Calculated properties

Task: estimate the r²SCAN on HSE06 geometries result for the $\mathrm{Cl_{O}}$-$\mathrm{F_{i}}$ complex in monoclinic zirconium dioxide (No. 14) (charge +1, spin 1/2, on the O site with 3 Zr at a mean 2.09 Å, about C1 symmetry, nucleus: O with 3 Zr at 2.04 to 2.14 Å, 2.57 Å from the atom with the most spin) (remark: this charge is never the stable one).
Answer: quadrupole coupling eQVzz/h of ¹⁷O -0.72 MHz and net spin on the atom (in its Voronoi cell) 0.025 electrons

Q: What does HSE06 give for extra In atom at an interstitial site near the amorphous HfO$_{2}$/amorphous In$_{3}$GaZn$_{2}$O$_{8}$ interface (depth 0.7 Å in amorphous In$_{3}$GaZn$_{2}$O$_{8}$ measured from interface 1, 5 O bonds in the +3 charge state, 1 Hf + 3 O + 1 Zn bonds in the +1 charge state) (remark: one site in one model; a metastable level; the glass itself may hold the carrier; this method missed its lab check)?
A: The transition level above valence band of amorphous In3GaZn2O8 (+2/+1) is 1.80 eV, the transition level below conduction band of amorphous In3GaZn2O8 (+2/+1) is 0.46 eV, the transition level above valence band of amorphous HfO2 (+2/+1) is 2.19 eV and the transition level below conduction band of amorphous HfO2 (+2/+1) is 3.36 eV.

Q: What does LAK on r²SCAN geometries give for an H atom (of a hydroxyl; nearest O at 0.979 and 2.14 Å; its O has In at 2.19 Å (which has 6 O), In at 2.24 Å (6 O), In at 2.48 Å (6 O)) at interstitial H (charge +1; as a hydroxyl; nearest metals In at 2.5 Å, In at 2.7 Å, In at 2.9 Å, In at 3.0 Å and In at 3.1 Å) in amorphous oxide of In and Ga in the atomic ratio 3:1 (remark: such values missed their lab check, which had only other elements; a learned potential made the glass)?
A: The quadrupole coupling C_Q of ²H is 0.258 MHz and the field-gradient asymmetry η is 0.04.

Task: estimate the r²SCAN result for Nb-doped Cu(111)/bcc Ta(110) coincidence interface (energetically most stable site, one solute per 0.78 nm², matched 14:10 in surface cells, 10.2° rotated, Ta at 3.1% and -2.7% strain) (remark: an idealized interface, with no sites tried inside the Ta).
Answer: shortest Nb-Cu distance from the solute 2.58 Å, shortest Nb-Ta distance from the solute 2.63 Å, Bader charge of the Nb solute 0.79 e, Hirshfeld magnetic moment of the Nb solute 0.00 μB and Voronoi volume of the Nb solute 14.1 Å³

Task: estimate the r²SCAN result for the $\mathrm{O_{C}}$-$\mathrm{Sc_{Si}}$ complex in 4H-silicon carbide (most stable geometry for each charge state) (remark: not checked against measurements).
Answer: transition level above valence band (+1/0) 2.03 eV, pressure coefficient of the transition level's height above the valence band (+1/0) 22 meV/GPa and pressure coefficient of the transition level's depth below the conduction band (+1/0) -20 meV/GPa

Task: estimate the rev-vdW-DF2//r²SCAN+rVV10 result for the reaction O-SnI3* + H2O → O-SnI2(OH)* + HI (co-reactant's ligand exchange; following O-H* + SnI4 → O-SnI3* + HI; the grafted Sn is bonded to one O and one OH of the surface) on hydroxylated bixbyite In2O3(111), with 3.4 bridging OH per nm² (1.78 nm² cell) (remark: not checked against measurements).
Answer: adsorption energy before reaction (negative if bound) -0.93 eV, reaction energy (from the separated reactants to the separated products) 0.75 eV, reaction energy (from the separated reactants to the adsorbed products, before desorption) 0.35 eV and desorption energy of the gaseous product 0.40 eV

Task: estimate the optB88-vdW//rev-vdW-DF2 result for the elementary step Mo(NH)(PF$_{3}$)$_{2}$* → Mo(NH)(PF$_{3}$)* + PF$_{3}$* on the Mo/N termination of β-Mo$_{2}$N(001) (remark: this method puts whole depositions too far uphill).
Answer: reaction energy (each species adsorbed separately) 0.04 eV

Task: estimate the G0W0@ωB97X-D3(BJ)//ωB97X-D3(BJ) result for gaseous BMeI (name: iodo(methyl)boron) (remark: not checked against measurements).
Answer: binding energy of occupied level 7 (counted from the highest, with levels of like energy grouped) 14.8 eV, binding energy of occupied level 8 (counted from the highest, with levels of like energy grouped) 15.1 eV, binding energy of occupied level 9 (counted from the highest, with levels of like energy grouped) 15.6 eV, binding energy of occupied level 10 (counted from the highest, with levels of like energy grouped) 21.7 eV and binding energy of occupied level 11 (counted from the highest, with levels of like energy grouped) 23.2 eV

Q: What does PBEsol give for an isolated H adatom on Rh(110) (remark: the same calculation in r2SCAN+rVV10 missed its lab check on barriers)?
A: The hopping diffusion barrier in the easiest direction is 0.130 eV.

Task: estimate the r²SCAN+rVV10 result for the etch step *Ta + *OH + HF(g) + NH3(g) → *Ta-F + H2O(g) + NH3(g) (HF turning OH into H2O, with NH3 as the proton's relay) on a-Ta$_{2}$O$_{5}$ with 4.7 surface OH sites per nm² (at a site with one Ta that starts bonded to O at 1.88, O at 1.89, O at 1.90, O at 1.91 and O at 2.05 Å, 1.27 nm² cell) (remark: one patch of a glass that a learned potential made; the surface is metastable, as it has a lower form).
Answer: zero-point correction to the co-adsorption energy of both molecules before reaction 0.19 eV and zero-point correction to the reaction energy (from the separated reactants to the separated products) 0.04 eV

Q: What does PBEsol give for P42/nmc Hf$_{0.5}$Zr$_{0.5}$O$_{2}$ containing 3.12 cation% Si and non-compensating O vacancies on 3.12% of the O sublattice (zero external stress, random alloy modelled by one Zr$_{16}$Hf$_{15}$SiO$_{62}$ SQS) (remark: the same calculation in r2SCAN+rVV10 missed its lab check)?
A: The energy relative to the polar Pca21 phase is 24.8 meV per formula unit.

Q: What does HSE06 give for Cd on B's site in Al7BN8 (Cm) (an ordered alloy) (remark: a charge may not be stable; the carriers may be the host's own; the host's gap may be too narrow; not checked against measurements)?
A: The transition level above valence band (-1/-3) is 5.04 eV and the transition level below conduction band (-1/-3) is 0.01 eV.

Q: What does HISS give for the $\mathrm{Ge_{Ga}}$-$\mathrm{Li_{Ga}}$ complex in wurtzite gallium(III) nitride (No. 186) (net spin moment: 1 μB for charge 0, 0 μB for charge -1) (remark: such values missed their lab check)?
A: The emission width at 0 K (electron capture at charge 0) is 0.49 eV.

Q: What does r²SCAN on HSE06 geometries give for a $\mathrm{Ti_{i}}$ center in cubic gallium(III) arsenide (charge +1, spin 3/2, about Td symmetry, nucleus: Ga with 4 As at 2.45 to 2.46 Å, 6.21 Å from the atom with the most spin, mean of 12 alike)?
A: The net spin on the atom (in its Voronoi cell) is 0.002 electrons.

Task: estimate the HSE06 result for Tc on Hf's site in monoclinic HfO2 (P21/c) (charge +1, spin 1, about C1 symmetry, nucleus: O with 1 Tc at 2.13 Å, 3 Hf at 2.19 to 2.27 Å and 2 O at 2.42 to 2.44 Å, 2.13 Å from the atom with the most spin).
Answer: net p spin on the atom (in its PAW sphere) -0.017 electrons

Task: estimate the harmonic transition-state theory on rev-vdW-DF2 result for the reaction Ni(CH2CHCH2)* → Ni(CH2CCH2)* + H* on Ni-terminated δ-Ni2Si(100) (axes b < a < c) precovered with 8.6 SiCl per nm² (1.05 nm² cell) (remark: this method missed its lab check on clean surfaces' barriers; the layer rearranges into a lower form than its reference; the layer has a lower arrangement that the search missed; counts from the reactant's rearranged layer; the top may be too high, as its layer is in a higher form than the reactant's; a lower path may have been missed; no saddle, and the path may rise further).
Answer: log10 of the forward rate constant in s⁻¹ (200 °C) -17.5, log10 of the forward rate constant in s⁻¹ (300 °C) -12.3 and log10 of the forward rate constant in s⁻¹ (400 °C) -8.7

Task: estimate the HSE06 result for Mo on Zn's site in Zn2SnO4 (P4122) (on the 4a site with 6 O neighbours at a mean 2.13 Å).
Answer: distance from the Mo atom to its nearest neighbour, O (charge +1) 2.09 Å and displacement of the Mo atom from the lattice site (charge +1) 0.08 Å

Task: estimate the r²SCAN result for the $\mathrm{C_{N}}$-$\mathrm{Va_{N}}$ complex in β-silicon nitride (No. 176) (3-fold Si-coordinated N site (mean distance 1.73 Å) and 3-fold Si-coordinated N site (mean distance 1.74 Å), total magnetic moment 1 μB for q = +1 and 0 μB for q = 0, metastable configuration for q = +1) (remark: one charge is never the lowest (negative U); this method missed its lab check).
Answer: transition level above valence band (+1/0) 0.50 eV and transition level below conduction band (+1/0) 4.49 eV

Q: What does RPBE//rev-vdW-DF2 give for SiH3N(CH3)2 adsorbed on Si-terminated tetragonal MoSi2(112) precovered with 19.4 Mo per nm² (1.24 nm² cell) (remark: the same calculation in rev-vdW-DF2 missed its lab check on clean surfaces; the surface itself rearranges; the layer rearranges into a lower form than its reference; an adsorbed state may be short-lived; it may split as it lands; it binds differently on the clean surface)?
A: The change in adsorption energy from the clean surface (positive if weaker) is -2.49 eV.

Q: What does LDA give for Hf$_{0.5}$Zr$_{0.5}$O$_{2}$ (polar orthorhombic Pca2₁) doped with Sr on 6.25% of the cation sublattice and charge-balanced by vacancies on 3.12% of O sites ((001)-oriented film at 0% biaxial strain, single Hf$_{15}$Zr$_{15}$Sr$_{2}$O$_{62}$ special quasirandom structure, lowest unconstrained polarization-switching path found for 32 formula units) (remark: not checked against measurements)?
A: The switching barrier is 24.9 meV per formula unit.

Q: What does r²SCAN give for tetragonal (P42/nmc) HfO2 with Al on 12.5% of the cation sites and compensating vacancies on 3.12% of the O sites (clamped to the polar phase's (001) plane at -2% biaxial strain, in its own lowest orientation, one quasi-random Hf28Al4O62 cell) (remark: the same calculation in r2SCAN+rVV10 missed its lab check; a more distorted form of the stress-free polar phase is lower; the tetragonal cell is distorted, and is tetragonal only on average)?
A: The energy relative to the polar Pca21 film is -53.2 meV per formula unit.

Task: estimate the rev-vdW-DF2 result for the bond-breaking step Mo(CH$_{2}$CHCHCH$_{2}$)$_{3}$* → Mo(CH$_{2}$CHCHCH$_{2}$)$_{2}$(CH$_{2}$CHCCH$_{2}$)* + hydrogen adatom on molybdenum (110) with a preadsorbed CO density of 9.1 nm⁻² (lateral cell area: 1.75 nm²) (remark: this method missed its lab check on clean surfaces' barriers; the program warned about an electronic state; includes a transfer of charge that depends on the cell, and is probably overstated).
Answer: activation barrier from the adsorbed reactant 1.14 eV

Task: estimate the CCSD(T)//ωB97X-D3(BJ) result for the gas-phase dissociative ionization e⁻ + GaMe(Me-amd) → GaMe⁺ + Me-amd + 2 e⁻ (Me-amd: N,N'-dimethylacetamidinato) (remark: not checked against measurements).
Answer: thermochemical threshold energy at 0 K 10.21 eV

Task: estimate the r²SCAN with semicore states result for an O atom (bonded to 3 Ga at 1.85 to 1.89 Å) in amorphous oxide of Ga and Zn in the atomic ratio 1:2 (defect-free, melt-quenched sample 4) (remark: such values missed their lab check; a learned potential made the glass).
Answer: quadrupole coupling C_Q of ¹⁷O 5.82 MHz

Task: estimate the RPBE result for N diffusion along the Σ3(111)[1$\bar{1}$0] symmetric tilt GB in fcc Ir (remark: the same calculation in r2SCAN missed its lab check).
Answer: energy of the substitutional N above the most stable state of N there 0.70 eV and energy of the interstitial N above the most stable state of N there 0.00 eV

Q: What does HSE06 give for a $\mathrm{Tc_{Al}}$ center in alpha-aluminum oxide (No. 167) (charge +3, spin 1/2, about C1 symmetry, nucleus: Al with 6 O at 1.79 to 2.11 Å, 2.91 Å from the atom with the most spin)?
A: The quadrupole coupling eQVzz/h of ²⁷Al is -4.13 MHz, the field-gradient asymmetry η is 0.31, the net spin on the atom (in its Voronoi cell) is 0.005 electrons, the net s spin on the atom (in its PAW sphere) is 0.002 electrons and the net p spin on the atom (in its PAW sphere) is 0.002 electrons.

Task: estimate the PBEsol on r²SCAN geometries result for Ge diffusion by exchange with a vacancy in niobium monocarbide (No. 225) (substitutional on the Nb site, paired with V_Nb) (remark: not checked against measurements; the ideal crystal is unstable in this method; activation energies built on it missed their lab check).
Answer: migration barrier (in all three dimensions) 4.44 eV and top of the highest hop in which the guest moves (above the lowest guest-vacancy pair) 1.37 eV

Task: estimate the HSE06 on r²SCAN geometries result for an O atom (bonded to 1 In, 1 Ga and 1 Zn; 3.39 Å from the defect) at an O vacancy (charge 0; the missing O was bonded to 3 In; nearest metals In at 1.8 Å, In at 2.0 Å, In at 2.5 Å, Zn at 3.4 Å and Ga at 3.5 Å) in amorphous In-Ga-Zn oxide (In:Ga:Zn = 2:3:1) (remark: such values missed their lab check; a learned potential made the glass).
Answer: quadrupole coupling C_Q of ¹⁷O 3.82 MHz

Q: What does DD-r²SCAN give for a $\mathrm{Os_{Mg}}$ center in magnesia (No. 225) (net spin moment: 2 μB for charge +2, 1 μB for charge +1) (remark: the carrier changes its orbital on the way; such barriers missed their lab check, and real ones can be far lower)?
A: The Marcus capture barrier (hole capture at charge +1) is 1.05 eV.

Task: estimate the r²SCAN+rVV10 result for a neutral Bi atom on Si's site in clean Si(001)-2×1 (4-dimer supercell) (lateral cell area of 1.18 nm²).
Answer: mean length of the Bi atom's bonds to the host (in the top atomic layer) 2.70 Å, mean length of the Bi atom's bonds to the host (in the second atomic layer) 2.68 Å, mean length of the Bi atom's bonds to the host (in the third atomic layer (between the dimer rows)) 2.66 Å, mean length of the Bi atom's bonds to the host (in the fourth atomic layer (between the dimer rows)) 2.65 Å, mean length of the Bi atom's bonds to the host (in the sixth atomic layer) 2.62 Å and mean length of the Bi atom's bonds to the host (in the ninth atomic layer) 2.62 Å

Task: estimate the HSE06 ΔSCF on r²SCAN+rVV10 geometries result for an F atom (bonded to Mo; one of 3 alike) of intact adsorbed MoF6 on bare hexagonal La$_{2}$O$_{3}$(0001) surface (coverage 0.83 × 10¹⁴ cm⁻²) (remark: its lab check passed, but had no case like this; partly dissociated, with a bond stretched by over 18%; at best metastable, as a reacted form is lower; a bond of the surface opens; a little less sure, as it converged slowly).
Answer: core-level F 1s binding energy (from the vacuum level of the adsorbate-free surface, calibrated to one measured line) 689.54 eV

Q: What does PBEsol give for an isolated Rh adatom at the A step of stepped Pt(111) (square microfacet) (remark: functionals disagree on its spin)?
A: The distance to the nearest Pt atom (at the step's foot) is 2.54 Å, the Bader charge (at the step's foot) is 0.21 e and the magnitude of its Hirshfeld spin moment (at the step's foot) is 0.00 μB.